DFT results

According to DFT-PBE, PbGeS3 (P21/c) has a volume per atom of 27.4 Å³ per atom.
At the DFT-HSE06 level, monoclinic TlLu₂CuS₄ (P2/m) shows a computed bandgap energy of 1.91 eV.
According to PBEsol+DMFT at 600 K, tetragonal Ca₃Cu₂O₄I₂ (I4/mmm) (double counting: following, kelvin: 600) has a relative spectral weight of the magnetic ions at the poorer edge of that gap of 63 %.
According to HSEsol, triclinic Rb₂AgPtBr₆ (P-1) has a formation energy from the elements of -1.00 eV per atom.